DFT results

GePb₃ (No. 115) was studied in GGA-PBE, where its volume equals 38.5 Å3/atom.